Relaxed structures from a DFT study of Si on Zr's site next to interstitial F in ZrO2 (P21/c)

They can include metastable forms, forms that only their symmetry keeps from distorting, and reference structures, such as a clean host or a free molecule. Many lattices were held, and may come from another functional. Learned potentials proposed many of the starting structures, and made any amorphous part.

A supercell with the defect (1 F, 48 O, 1 Si and 23 Zr atoms, charge -1), relaxed in r2SCAN:
73
Lattice="-6.0151 5.2249 5.2704 -6.0151 -5.2249 5.2704 3.43 0 10.5114" pbc="T T T"
O -3.505 0.855 3.443
Zr -1.742 -0.203 3.76
Zr -4.665 -2.827 4.176
Zr -4.691 2.383 4.192
O -2.853 -1.833 4.408
O -5.478 -1.032 5.096
O -1.157 1.273 5.233
O -0.578 -1.259 5.386
O -5.776 3.877 5.416
O -3.887 -3.485 6.062
O -3.963 1.702 6.066
Zr -2.184 -2.399 6.346
Zr -2.261 2.827 6.375
F -6.719 -2.484 6.477
Zr -5.145 -4.96 6.798
Zr -5.162 0.149 6.777
Zr 0.033 0.22 6.786
O -3.384 -0.903 7.082
O -6.708 1.318 7.781
O -1.56 1.337 7.781
O -1.048 -1.339 7.998
O -6.202 3.808 8.013
O -6.553 -4.1 8.056
O -6.06 -1.136 8.29
O -4.209 -4.197 8.659
O -9.48 0.885 8.655
O 0.794 0.93 8.723
O -4.28 0.964 8.661
Zr -2.654 -0.242 8.977
Zr 2.537 -0.247 8.999
Zr -7.737 -0.218 9.054
Zr -0.518 2.367 9.327
Zr -5.586 -2.829 9.436
Zr -5.525 2.374 9.399
O -8.98 -1.743 9.722
O -3.815 3.523 9.733
O -3.833 -1.687 9.76
O -7.068 1.253 10.421
O -1.955 1.263 10.397
O -1.469 -1.259 10.598
O -6.693 -1.288 10.742
O -4.784 -3.522 11.314
O -4.738 1.689 11.326
O 0.274 1.887 11.367
Zr -3.06 -2.384 11.59
Zr -3.061 2.852 11.625
Zr -5.953 0.212 12.076
Zr -0.808 0.169 12.056
O 0.945 -0.808 12.285
O -4.255 4.34 12.339
O -4.282 -0.956 12.43
O -9.444 -0.878 12.37
O -2.421 -3.866 12.99
O -7.505 1.338 13.027
O -2.394 1.331 13.035
O -1.88 -1.352 13.139
O -7.103 -1.351 13.294
O -1.918 3.876 13.271
O -5.186 0.891 13.967
Zr -3.393 -0.181 14.226
Zr -8.669 -0.181 14.255
Zr -6.381 2.394 14.672
O -4.691 3.504 14.98
O -4.766 -1.635 15.08
O -2.605 -4.158 15.519
O -7.975 1.292 15.661
O -2.909 1.311 15.672
O -7.496 -1.252 15.919
Si -4.734 -2.092 16.638
O -5.669 1.746 16.596
Zr -3.902 2.818 16.909
Zr -6.9 0.295 17.324
O -5.14 -0.89 17.604

A supercell with the defect (1 F, 48 O, 1 Si and 23 Zr atoms, charge -1), relaxed in HSE06:
73
Lattice="-6.0151 5.2249 5.2704 -6.0151 -5.2249 5.2704 3.43 0 10.5114" pbc="T T T"
O -3.49 0.877 3.424
Zr -1.738 -0.203 3.757
Zr -4.657 -2.829 4.183
Zr -4.684 2.383 4.196
O -2.867 -1.807 4.434
O -5.499 -1.038 5.105
O -1.143 1.282 5.228
O -0.59 -1.255 5.393
O -5.785 3.871 5.424
O -3.87 -3.502 6.047
O -3.948 1.687 6.048
Zr -2.184 -2.394 6.345
Zr -2.258 2.828 6.369
F -6.754 -2.51 6.482
Zr -5.156 0.148 6.776
Zr 0.038 0.222 6.787
O -3.394 -0.921 7.101
O -6.697 1.308 7.769
O -1.548 1.335 7.774
O -1.058 -1.336 8.004
O -6.219 3.794 8.019
O -6.521 -4.124 8.065
O -6.072 -1.14 8.292
O -4.186 -4.18 8.643
O -9.467 0.908 8.635
O -4.274 0.973 8.643
O 0.801 0.943 8.707
Zr -2.658 -0.243 8.976
Zr 2.536 -0.249 8.999
Zr -7.735 -0.216 9.052
Zr -0.52 2.364 9.325
Zr -5.575 -2.832 9.436
Zr -5.518 2.371 9.395
O -8.989 -1.721 9.742
O -3.826 3.538 9.749
O -3.842 -1.669 9.78
O -7.058 1.259 10.41
O -1.953 1.263 10.386
O -1.481 -1.261 10.606
O -6.7 -1.281 10.746
O -4.773 -3.536 11.297
O -4.729 1.676 11.306
O 0.26 1.88 11.346
Zr -3.064 -2.377 11.592
Zr -3.065 2.854 11.622
Zr -5.946 0.217 12.076
Zr -0.81 0.165 12.065
Zr -11.141 0.26 12.069
O 0.931 -0.826 12.307
O -4.29 -0.967 12.447
O -9.451 -0.898 12.391
O -4.266 4.324 12.357
O -2.41 -3.862 12.984
O -7.49 1.337 13.02
O -2.385 1.328 13.033
O -1.89 -1.345 13.147
O -7.113 -1.352 13.299
O -1.932 3.877 13.277
O -5.172 0.914 13.946
Zr -3.394 -0.178 14.228
Zr -8.67 -0.181 14.255
Zr -6.376 2.395 14.673
O -4.7 3.523 14.999
O -4.787 -1.613 15.092
O -2.576 -4.174 15.511
O -7.964 1.295 15.656
O -2.893 1.315 15.665
O -7.512 -1.251 15.926
Si -4.757 -2.092 16.64
O -5.658 1.728 16.574
Zr -3.904 2.816 16.905
Zr -6.9 0.301 17.324
O -5.164 -0.907 17.623

A supercell with the defect (1 F, 48 O, 1 Si and 23 Zr atoms, charge -1), relaxed in PBEsol:
73
Lattice="-6.0151 5.2249 5.2704 -6.0151 -5.2249 5.2704 3.43 0 10.5114" pbc="T T T"
O -3.495 0.863 3.439
Zr -1.735 -0.211 3.761
Zr -4.66 -2.834 4.178
Zr -4.692 2.376 4.196
O -2.859 -1.823 4.421
O -5.488 -1.039 5.102
O -1.152 1.276 5.233
O -0.579 -1.257 5.387
O -5.777 3.874 5.418
O -3.877 -3.491 6.06
O -3.957 1.699 6.064
Zr -2.181 -2.391 6.348
Zr -2.256 2.834 6.372
F -6.734 -2.502 6.482
Zr -5.135 -4.963 6.799
Zr -5.164 0.157 6.777
Zr 0.031 0.227 6.787
O -3.389 -0.907 7.086
O -6.705 1.316 7.781
O -1.563 1.334 7.776
O -1.049 -1.339 7.999
O -6.206 3.802 8.013
O -6.535 -4.112 8.063
O -6.059 -1.139 8.29
O -9.47 0.897 8.647
O -4.196 -4.193 8.655
O 0.794 0.931 8.718
O -4.279 0.961 8.659
Zr -2.653 -0.25 8.976
Zr 2.539 -0.253 8.998
Zr -7.731 -0.223 9.054
Zr -0.529 2.358 9.324
Zr -5.583 -2.836 9.438
Zr -5.525 2.366 9.4
O -8.985 -1.736 9.729
O -3.817 3.524 9.737
O -3.834 -1.69 9.76
O -7.065 1.254 10.421
O -1.964 1.26 10.395
O -1.471 -1.258 10.6
O -6.692 -1.284 10.741
O -4.779 -3.52 11.313
O -4.737 1.694 11.324
O 0.253 1.883 11.355
Zr -3.056 -2.375 11.59
Zr -3.059 2.86 11.624
Zr -5.952 0.221 12.076
Zr -0.814 0.173 12.062
O 0.938 -0.814 12.296
O -4.258 4.341 12.342
O -9.448 -0.886 12.378
O -4.279 -0.949 12.426
O -2.419 -3.859 12.993
O -7.5 1.339 13.028
O -2.391 1.333 13.039
O -1.881 -1.349 13.144
O -7.106 -1.353 13.289
O -1.921 3.878 13.272
O -5.178 0.9 13.961
Zr -3.389 -0.184 14.226
Zr -8.665 -0.187 14.255
Zr -6.382 2.389 14.673
O -4.694 3.509 14.987
O -4.781 -1.628 15.063
O -2.588 -4.169 15.519
O -7.974 1.294 15.662
O -2.905 1.31 15.675
O -7.499 -1.248 15.918
Si -4.751 -2.085 16.631
O -5.665 1.744 16.59
Zr -3.901 2.823 16.91
Zr -6.906 0.306 17.324
O -5.151 -0.881 17.614

A supercell with the defect (1 F, 48 O, 1 Si and 23 Zr atoms, charge -1), relaxed in RPBE:
73
Lattice="-6.0151 5.2249 5.2704 -6.0151 -5.2249 5.2704 3.43 0 10.5114" pbc="T T T"
O -3.514 0.836 3.46
Zr -1.741 -0.205 3.762
Zr -4.67 -2.835 4.174
Zr -4.693 2.377 4.192
O -2.839 -1.857 4.381
O -5.453 -1.019 5.083
O -1.17 1.267 5.237
O -0.568 -1.259 5.382
O -5.766 3.879 5.412
O -3.899 -3.47 6.078
O -3.978 1.717 6.086
Zr -2.185 -2.396 6.342
Zr -2.263 2.829 6.379
F -6.694 -2.457 6.482
Zr -5.154 -4.959 6.8
Zr -5.17 0.152 6.776
Zr 0.03 0.221 6.787
O -3.376 -0.887 7.061
O -6.72 1.324 7.789
O -1.573 1.337 7.783
O -1.038 -1.343 7.992
O -6.186 3.813 8.009
O -6.571 -4.087 8.051
O -6.046 -1.126 8.303
O -4.225 -4.215 8.68
O -9.494 0.864 8.676
O 0.783 0.911 8.742
O -4.283 0.956 8.679
Zr 2.537 -0.251 8.999
Zr -2.652 -0.246 8.975
Zr -7.737 -0.223 9.06
Zr -0.522 2.361 9.33
Zr -5.595 -2.83 9.44
Zr -5.53 2.372 9.4
O -8.967 -1.767 9.699
O -3.823 -1.707 9.739
O -3.804 3.508 9.716
O -7.077 1.249 10.428
O -1.963 1.259 10.405
O -1.458 -1.257 10.591
O -6.687 -1.29 10.746
O -4.798 -3.501 11.336
O -4.749 1.708 11.349
O 0.277 1.889 11.385
Zr -3.058 -2.381 11.588
Zr -3.057 2.856 11.624
Zr -5.958 0.216 12.079
Zr -0.807 0.167 12.054
O -9.435 -0.861 12.348
O 0.963 -0.783 12.258
O -4.243 4.36 12.317
O -4.269 -0.935 12.406
O -2.435 -3.864 12.997
O -7.519 1.342 13.031
O -2.403 1.335 13.038
O -1.868 -1.361 13.133
O -7.094 -1.354 13.29
O -1.906 3.874 13.268
O -5.201 0.868 13.993
Zr -3.388 -0.181 14.222
Zr -8.668 -0.185 14.254
Zr -6.386 2.39 14.672
O -4.748 -1.661 15.048
O -4.68 3.481 14.956
O -2.626 -4.155 15.528
O -7.989 1.288 15.665
O -2.927 1.305 15.679
O -7.48 -1.25 15.915
Si -4.725 -2.084 16.627
O -5.687 1.773 16.622
Zr -3.902 2.821 16.911
Zr -6.906 0.297 17.325
O -5.12 -0.856 17.582
